AlH2(EtCp) adsorbed on Al-terminated Ni2Al3(10-11) was studied in rev-vdW-DF2 (remark: this method missed its lab check on binding energies; an adsorbate's ring lies on the surface, and has nearly left its metal), where its ΔG_ads (harmonic approximation, 200 °C, 10 Pa) equals -0.89 eV, its ΔG_ads (harmonic approximation, 300 °C, 10 Pa) equals -0.55 eV and its ΔG_ads (harmonic approximation, 400 °C, 10 Pa) equals -0.21 eV. The reaction SiMe3(NMe2) → SiMe3* + NMe2* (dissociative adsorption) on Ni(111) clean surface (0.83 nm² cell) was studied in r2SCAN+rVV10 (remark: other bonds change too), where its zero-point correction to ΔE_rxn, from the separated reactants to the product equals -0.04 eV. Ti substituting for Si at the (103)[010] symmetric tilt grain boundary in C11b WSi2 (one solute atom per 1.00 nm²) was studied in r2SCAN (remark: not checked against measurements), where its Rice-Wang ΔW_sep per solute, most favorable free-surface site on either side of the fracture (< 0 embrittling) equals 0.01 eV, its change in work of separation per area, solute in the most favourable surface site on either side of the fracture equals 0.00 J m⁻² and its E(solute at its most stable site on either fracture surface) − E(solute substituted in bulk WSi2) equals -1.65 eV. A defect pair of In on a lattice site and Pt on a lattice site in c-Si (charge 0, spin 1/2, about Cs symmetry, nucleus: Si with 1 Pt at 2.32 Å and 3 Si at 2.34 to 2.39 Å, 4.02 Å from the atom with the most spin, mean of 2 alike) was studied in r2SCAN on HSE06 geometries (remark: the isotropic part lacks core polarization), where its ²⁹Si isotropic hf coupling (Axx + Ayy + Azz)/3 equals -17.9 MHz and its ²⁹Si dipolar hyperfine coupling T (A∥ = a_iso + 2T) equals -6.29 MHz. an extra Ag atom in amorphous Zr2Al2O7 (charge 0, mean over cells) was studied in r2SCAN (remark: a learned potential made the glass; charge or spin leaves the guest in some cells), where its Bader charge of Ag at the highest-energy point of the migration path equals 0.36 e, its transition-state total magnetic moment for migration equals 1 Bohr magnetons, its d_min(Ag–X), X = any atom, migration saddle point equals 2.14 Å and its strain energy of the glass at the transition state of migration equals 2.81 eV. the dissociation of adsorbed CH2CCH2O into adsorbed CH2CCH2 and O on Co(0001) was studied in harmonic transition-state theory on optB88-vdW//rev-vdW-DF2 (remark: the same calculation in rev-vdW-DF2 missed its lab check on barriers), where its lg(k_fwd/s⁻¹) at 200 °C equals 8.8, its lg(k_fwd/s⁻¹) at 300 °C equals 9.5 and its lg(k_fwd/s⁻¹) at 400 °C equals 10.0. An ordered monolayer of the carboxylic acid C8H8O2 (R-COOH → RCOO* + H*, R = benzyl, H* on a surface anion) on clean Cu2O(111) surface (3.23 molecules per nm², 1 per cell) was studied in optB88-vdW on rev-vdW-DF2 geometries (remark: not checked against measurements; a non-stoichiometric surface may be more stable; protons moved, so the layer isn't quite the equation's product; includes a rearrangement of the surface), where its energy change per molecule on reaction of the gas with the uncoated surface (negative if energy is released) equals -2.09 eV. CN/NiAl(100) adlayer system with Al termination (1.0 nm² cell) was studied in optB88-vdW//rev-vdW-DF2 (remark: not checked against measurements), where its Ē_f per adsorbate (θ = 9.0 nm⁻², zero of energy: CH4(g), NH3(g), H2(g)) equals 2.00 eV. Within r2SCAN, an In atom (bonded to 5 O; 3.89 Å from the defect) at an O vacancy (charge 0; the missing O was bonded to 2 Ga and 1 Zn; nearest metals Ga at 1.3 Å, Ga at 1.5 Å, Zn at 3.1 Å, Ga at 3.9 Å and In at 3.9 Å) in a-InGaZnO4 at a low density of 5.24 g/cm³ (remark: not checked against measurements; a learned potential made the glass; with the core hole its sign may differ) is found to have an initial-state ΔBE(In 1s) vs. the In mean in the defect-free film of -0.41 eV and an In 1s BE shift (initial state only, same atom, defective minus pristine) of -0.06 eV. Within PBEsol ΔSCF on r2SCAN+rVV10 geometries, a Cl atom (in Cl2Ti; bonded to Ti, and to Rh of the surface; one of 2 alike) of the adsorbed product of the step TiCl3* → TiCl2* + Cl* (earlier: TiCl4 dissociates at its bond to Cl) on bare Rh(111) (coverage 1.01 per nm²) (remark: not checked against measurements; the product may have lower forms) is found to have a ΔBE(Cl 2p3/2) vs. Cl bonded to Ti in TiCl4(g) (adsorbate-free surface work function Φ added) of -2.29 eV. A Cl atom (in Cl5Si2; bonded to Si; one of 5 alike) of the adsorbed product of the step O-H* + Si2Cl6 → O-Si(SiCl3)Cl2* + HCl (SiCl3 = trichlorosilyl) on α-quartz SiO2(0001) with 9.7 geminal silanols per nm² (coverage 0.70 per nm²) was studied in PBEsol ΔSCF on r2SCAN+rVV10 geometries (remark: not checked against measurements; the product may have lower forms), where its EB(Cl 2p3/2) − EB(Cl 2p3/2, Cl bonded to Si in Si2Cl6 gas) equals -0.53 eV. Substitutional Co on the La site in hexagonal La2O3 (charge 0, spin 2, about Cs symmetry, nucleus: O with 1 Co at 1.95 Å and 3 La at 2.35 to 2.36 Å, 1.95 Å from the atom with the most spin) was studied in HSE06, where its ¹⁷O isotropic hyperfine coupling constant equals -13.7 MHz, its ¹⁷O anisotropic hfi parameter (A∥ − a)/2 equals -5.00 MHz, its quadrupolar coupling constant χ of oxygen-17 equals -3.21 MHz, its EFG asymmetry parameter η equals 0.44, its atomic spin population (Voronoi partitioning) equals 0.165 electrons and its integrated s spin density inside the atomic PAW sphere equals 0.007 electrons. Within RPBE//rev-vdW-DF2, the surface step CH3OH* + O* → CH3O* + OH* on an Ru(0001) slab carrying 9.8 preadsorbed O atoms per nm² (1.02 nm² cell) (remark: not checked against measurements) is found to have an energy change of the surface reaction, each species adsorbed on its own of 0.35 eV. Within r2SCAN on r2SCAN+rVV10 geometries, the adsorbed product of the step O-H* + MgCp2 → O-Mg(C5H5)* + CpH on hydroxylated monoclinic HfO2(001), with 7.6 bridging OH per nm² (coverage 0.95 per nm²) (remark: the product may have lower forms) is found to have a ΔE_vac (adsorbate-covered minus adsorbate-free surface) of 0.29 eV. A Zn atom (bonded to 4 O; 3.42 Å from the defect) at an O vacancy (charge +2; the missing O was bonded to 1 Ga and 3 Zn; nearest metals Zn at 2.2 Å, Zn at 2.3 Å, Zn at 2.3 Å, Ga at 2.7 Å and Zn at 3.2 Å) in amorphous In-Ga-Zn oxide (In:Ga:Zn = 1:1:2) was studied in r2SCAN (remark: not checked against measurements; a learned potential made the glass; without the cell's charged background, about 0.2 eV higher per unit of positive charge; with the core hole its sign may differ), where its initial-state ΔBE(Zn 1s) vs. the Zn mean in the defect-free film equals 0.00 eV and its Zn 1s BE shift (initial state only, same atom, defective minus pristine) equals 0.12 eV. A recoiling Sb atom in GaSb [F-43m] (bonded to 4 Ga, 144-atom cell at 0 K, kicked along [0.17 -1 0.01], 48° from pointing at a bonded neighbour, on a line that passes 1.8 Å from the Ga atom 4.8 Å ahead) was studied in r2SCAN molecular dynamics, where its max. PKA displacement (E_PKA = 17.2 eV) equals 5.77 Å, its max. PKA displacement (E_PKA = 18.8 eV) equals 6.15 Å and its max. PKA displacement (E_PKA = 20.6 eV) equals 6.57 Å. Within HSE06//r2SCAN+rVV10, initially bare rutile GeO2(110), after replacing 0.9 O per nm² by 2 Cl each (1.07 nm² cell) (remark: sensitive to the slab's thickness) is found to have an E_vac(modified) − E_vac(unmodified), each relative to the potential deep in the slab of 0.01 eV. H2 adsorbed on Mo(110) precovered with 1.7 PhMe per nm² (1.75 nm² cell) was studied in rev-vdW-DF2 (remark: this method missed its lab check on clean surfaces; the search may have missed a lower arrangement of the layer), where its binding energy to the surface (negative if bound) equals -0.34 eV. Within DD-RSH-CAM, Sr on Al's site in Al8SbAs7 [F-43m] (an ordered alloy, on the 16e site with 4 As neighbours at a mean 2.48 Å) is found to have a shortest Sr–As bond length, q = 0 of 2.87 Å, an off-center distance of the Sr dopant, charge state 0 of 0.68 Å, a shortest Sr–As bond length, q = -1 of 2.87 Å and an off-center distance of the Sr dopant, charge state -1 of 0.07 Å. Within transition-state theory on r2SCAN+rVV10, the reaction Si-O + NH3 → Si-NH2 + H-O of one molecule with one Si-O bond in a-ZrSiO4 (at one 1.64 Å bond picked as typical, with the attacked Si bonded to 4 O, and the leaving O to 1 Si and 2 Zr at angles of 113° and 132° to the bond) (remark: not checked against measurements; a learned potential made the glass; other bonds change too; the search is unsure in glasses with a metal; rough, as the saddle's unstable mode wasn't resolved; no tunnelling or back reaction) is found to have a log10 of the rate in s⁻¹, normalized per bond, at the equilibrium gas loading for 1 bar and 400 °C of -11.7 and a log10 of the rate in s⁻¹, normalized per bond, at the equilibrium gas loading for 1 bar and 900 °C of -4.2. Within r2SCAN-D4/SMD//B3LYP-D4 with no outer waters, the aqueous conversion of [Zr(C3H6NO3)(OH)3(H2O)] (distorted octahedral, singlet, ligand bound by 1 amine N and 1 carboxyl O, protonated at alcohol O) to [Zr(C3H6NO3)(OH)3] (octahedral, singlet, ligand bound by 1 alcohol OH, 1 amine N and 1 carboxyl O, protonated at coordinated alcohol O) (balanced by liquid water; ligand, in any protonation state: L-serinate) (remark: not checked against measurements) is found to have a standard Gibbs energy change (ΔG°, 25 °C) of -0.1 kJ/mol. A Ni interstitial defect in zinc-blende GaAs [F-43m] (neutral) was studied in HSE06 (partly with r2SCAN force constants) + T-matrix (remark: not checked against measurements), where its lowest resonance frequency in phonon scattering from the phase shifts, including broad resonances equals 1.8 THz. Within ωB97X-D3(BJ), the gas-phase silylation Rh(hfac)(CO)2 + SiH2Cl2 → Rh(SiHCl2)(CO)2 + Hhfac (Hhfac: hexafluoroacetylacetone (enol), hfac: hexafluoroacetylacetonate) is found to have a newly formed Rh–Si bond distance in product 1 of 2.26 Å, a Mayer's bond order for the new rhodium-silicon bond in the first-listed product of 0.86 and a Hirshfeld atomic charge of rhodium in product 1 of 0.06 e. the reactant complex of the gas-phase abstraction Mo((CH3)3CN)2(N(CH3)2)2 + H → Mo((CH3)3CN)2(CH3NCH2)(N(CH3)2) + H2 (doublet) was studied in ωB97X-D3(BJ), where its S − ΣS(free reactants) at 298 K, 1 bar equals -77.7 J/(mol K), its Hirshfeld group charge Q of the atoms originating from the first reactant equals -0.03 e and its fragment spin population of reactant 1 equals 0.08.